Simulation summary

Within r2SCAN, Ti2RhC (space group R-3m) is found to have a plasma frequency of 4.22 eV, a rms Fermi velocity of 3.80 ×10⁵ m/s, a resistivity times mean free path of 11.3 ×10⁻¹⁶ Ω m², a lowest plasma frequency of 3.44 eV, a highest plasma frequency of 4.57 eV and a resistivity times mean free path along best axis of 9.99 ×10⁻¹⁶ Ω m².
Within r2SCAN, Y5ZrAs6 (space group C2/m) is found to have a unscreened plasma energy of free electrons of 3.23 eV, a least unscreened plasma energy over polarisations of 3.11 eV, a lowest plasmon of 0.85 eV, a width of clear window above plasmon of 0.00 eV, a sunlight absorbed by an opaque piece of 62 % and a daylight through a 10 nm film of 35 %.